DFT results

AlGa₃Rh₄La₂ (P-4m2, tetragonal) by r2SCAN meta-GGA → λ_dip (reflectance) 640 nm, reflectance at the dip minimum 51 %
CuPdMg₂Ge₂ (Ibam, orthorhombic) by r2SCAN meta-GGA → λ_dip (reflectance) 470 nm, reflectance at the dip minimum 27 %
In₄RhMg₃ (I4/mmm, tetragonal) by r2SCAN meta-GGA → λ_dip (reflectance) 480 nm, reflectance at the dip minimum 65 %
In₄Zn₂Ca₃ (C2/m, monoclinic) by r2SCAN meta-GGA → λ_dip (reflectance) 420 nm, reflectance at the dip minimum 52 %
ZnCoZrSc (F-43m, cubic) by r2SCAN meta-GGA → λ_dip (reflectance) 440 nm, reflectance at the dip minimum 39 %
TiTaF (Cm) by r2SCAN+rVV10 → λ_dip (reflectance) 590 nm, reflectance at the dip minimum 43 %
Y₅S₆ (C2/m, monoclinic) by r2SCAN meta-GGA → λ_dip (reflectance) 510 nm, reflectance at the dip minimum 4 %
TaRh6Sn (P4/mmm) by r2SCAN meta-GGA → λ_dip (reflectance) 630 nm, reflectance at the dip minimum 59 %